Calculated properties

Crystal; Space group; Case; Functional; Remark; Result
MnIr4CuAl2; P4/mmm, no. 123; on the lattice of MnIr4CuGa2; DFT (r2SCAN); -; "density of states within about 0.4 eV of the Fermi energy 0.602 states/eV per atom; largest local magnetic moment (spin contribution) 3.665 μB"
Ga6BP6Sb; R3m, no. 160; -; PET-OMat-S (machine-learned potential); -; "elastic tensor component C44 38.11 GPa; Voigt-Reuss-Hill Poisson ratio ν_VRH 0.265; empirical Vickers hardness estimate 6.124 GPa; polycrystalline P-wave velocity 5.468 km/s; shear sound speed (polycrystalline) 3.092 km/s; θ_D from the mean sound velocity 373.5 K"
SeS2; R-3m, no. 166; -; optPBE-vdW; -; V/N 22.6 Å³ per atom
PbTiSe3; Amm2, no. 38; on the lattice of PbHfSe3; DFT-PBEsol; doubtful: the gap is so narrow that the bands may be crossed or inverted; calculated min. direct gap 0.575 eV
BeCdHgTe3; Cm; -; DFT (r2SCAN); -; V/N 30.6 Å³ per atom
PrNiGe; P6_3/mmc, no. 194; -; PET-OMat-S (machine-learned potential); "doubtful: it relaxed to a cell whose proportions differ from the given one's by over 8%; without LO-TO splitting"; highest Γ-point phonon frequency 242 1/cm
Hf3Mn2Ag; P4/mmm, no. 123; at 15 GPa; HSEsol; -; density of states within about 0.2 eV of the Fermi energy 0.354 states/eV per atom
Ta2Se; C2/m, no. 12; -; DFT (r2SCAN); doubtful: it includes the strain energy of another functional's geometry; ΔE_f -0.47 eV/atom